DFT results

Formula & Space group & Functional & E_form [eV/atom] & expt. \\
\hline
tetragonal YPtSi3 & I4mm, #107 & r²SCAN & -0.76 & - \\
Li3MgPt4Te4 & P-43m & r2SCAN+rVV10 & -0.68 & - \\
tetragonal Sr2BiO & P4/nmm, #129 & r²SCAN & -1.85 & - \\
rhombohedral cadmium metatitanate & R3c, #161 & r2SCANh & -2.54 & CdTiO3 (phase not stated): formation enthalpy -1231.8 kJ/mol (298 K) \\